DFT results

clean Pd(111), surface Pd atom (bonded to H and 9 Pd, and to Si of the adsorbate; 0.1 Å above the adsorbate-free surface's top heavy atom; one of 4 alike) beside reacted Si2H6 (split into 2 × SiH (on Pd) and 4 × H (on Pd)), coverage 0.95 × 10¹⁴ cm⁻²
functional: r²SCAN+rVV10
remark: other products may be lower
length of the Pd–H bond: 1.84 Å
d_min(Pd–Pd): 2.72 Å
largest bond length d(Pd–Pd): 2.88 Å
d(Pd–Si_ads): 2.25 Å